Computed values

Sn2Rb2S3 in P21/c, #14 | r2SCAN+rVV10 | magnetic moment 0.00 μ_B/atom
Ni5YB2 in Immm, #71 | r²SCAN | magnetic moment 0.00 μ_B/atom
VTlS2 in Amm2, #38 | r²SCAN | magnetic moment 0.00 μ_B/atom
SnIn4S4 in Pa-3, #205 | r²SCAN | magnetic moment 0.00 μ_B/atom
CdMg3Se4 in P-43m, #215 | r2SCAN+rVV10 | magnetic moment 0.00 μ_B/atom
Lu3Sb2Se in P-3m1 | r²SCAN | magnetic moment 0.00 μ_B/atom
V12O29 in C2/m, #12 | r²SCAN (remark: the magnetic order is undecided) | magnetic moment 0.05 μ_B/atom
PtRb2Sb in Cmcm, #63 | r2SCAN+rVV10 (remark: the magnetic order is undecided) | magnetic moment 0.13 μ_B/atom